DFT results

Crystal & Space group & Case & Method & Remark & Result \\
\hline
CsGeBiCl6 & P312, #149 & - & DFT-PBEsol & without LO-TO splitting & highest optical phonon frequency at Γ 242 1/cm \\
Ta2Ag & Fmmm & - & DFT-r2SCAN & - & theoretical VBM–CBM gap 0.0 eV \\
SiSeO & P31 & - & DFT-PBEsol & - & atomic volume 19 Å³ per atom \\
La2Ni2O5 & C2/c, #15 & at 4 GPa & DFT-r2SCAN & - & relative volume change -2.782 % \\